First-principles data

Crystal, System, Method, Remark, Result
reaction Ta(NH2)(Cp)* → Ta(Cp)* + NH2* on N-terminated ε-TaN(10-11), -, optB88-vdW//rev-vdW-DF2, this method puts whole depositions too far uphill, "reaction energy relative to isolated adsorbed species, without coadsorbate interactions -0.44 eV"
zinc blende carborundum, "Sn at the C position (Sn_C), neutral charge state, defect density 1×10²⁰ cm⁻³", PBEsol (partly with r²SCAN force constants) + T-matrix and Boltzmann transport, the same calculation in r2SCAN missed its lab check, "avg. phonon-defect scattering rate (ΔM only, f = 2 THz) 1.5 ns⁻¹; avg. phonon-defect scattering rate (ΔM only, f = 3 THz) 13 ns⁻¹; avg. phonon-defect scattering rate (ΔM only, f = 4 THz) 120 ns⁻¹; avg. phonon-defect scattering rate (ΔM only, f = 6 THz) 220 ns⁻¹; avg. phonon-defect scattering rate (ΔM only, f = 8 THz) 75 ns⁻¹; avg. phonon-defect scattering rate (ΔM only, f = 12 THz) 86 ns⁻¹"
"dissociative electron ionisation of an isolated POI₂ molecule into POI⁺, atomic iodine and 2 outgoing electrons", -, r²SCAN-D4//ωB97X-D3(BJ), not checked against measurements, thermochemical reaction threshold ΔE(0 K) 10.62 eV
reaction Rh(hfac)* + H* → Rh* + Hhfac* on Rh(111), "Hhfac: hexafluoroacetylacetone (enol), hfac: hexafluoroacetylacetonate", r²SCAN+rVV10//rev-vdW-DF2, "the same calculation in rev-vdW-DF2 missed its lab check; the saddle is only one stage's, and another may be higher; DFT didn't follow the whole path; the slab's lower magnetic state isn't used", activation barrier with respect to the separately adsorbed reactants 0.99 eV
an isolated pair of neutral Zn and Bi atoms, "lowest electronic state found, head-on collision, by centre-of-mass energy", scalar-relativistic PBE0, not checked against measurements, minimum interatomic separation R_min in a collision at 300 eV 0.925 Å; minimum interatomic separation R_min in a collision at 1000 eV 0.682 Å; minimum interatomic separation R_min in a collision at 3000 eV 0.502 Å
hydrolysis of the B–F bond in [B(OH)F₂–F]⁻ by H2O in aqueous solution, "3 further explicit waters, in pure water, dissociative path", ωB97M-V/SMD//B3LYP-D4, "this method missed its lab check; no saddle was found, so a constrained structure stands in for it", "Gibbs energy of the first transition state relative to the separated reactants (B-F breaks, 25 °C) 91.2 kJ/mol"
P21/c monoclinic phase of Hf₀.₅Zr₀.₅O₂ with Ge dopants occupying 6.25% of cation sites, "coherent with the (111) plane of the polar phase at -2% biaxial strain, in its own most stable orientation, one SQS supercell (Hf₁₅Zr₁₅Ge₂O₆₄)", HSE06 on r²SCAN+rVV10 geometries, not checked against measurements; the monoclinic phase is strongly distorted, energy above the polar Pca2_1 film -52.7 meV per formula unit
OH-terminated amorphous TiO₂ (4.1 OH nm⁻²), "MoF6 adsorbed, in-plane cell area 1.46 nm²", optB88-vdW//r²SCAN+rVV10, not checked against measurements; one patch of a glass that a learned potential made, non-dissociative adsorption energy (negative if bound) -0.77 eV